First-principles data

Hf4GaC2 [Cmcm] by r2SCAN -> volume 16 Å³ per atom